Computed values

crystal, system, functional, mean Fe-C bond length [Å], shortest intermolecular C-H contact [Å], shortest intermolecular H-H contact [Å], shortest intermolecular C-C contact [Å]
solid Fe(C17H23)2 (C17H23 has SMILES CC(C)(C)c1c[c-](C(C)(C)C)c2ccccc12), "molecular crystal, space group P21/c, 4 formula units per primitive cell", rev-vdW-DF2, 2.099, 2.65, 2.14, 3.51